DFT results

At the DFT-HSE06 level, a complex of B substituting for Al and Mg substituting for Al in AlN (charge +1, spin 1, about Cs symmetry, nucleus: Al with 4 N at 1.87 to 1.91 Å, 6.03 Å from the atom with the most spin) (remark: the isotropic part lacks core polarization) shows a ²⁷Al Fermi contact coupling A_iso of -13.2 MHz and a ²⁷Al anisotropic hyperfine constant b (A∥ = a + 2b) of 0.83 MHz.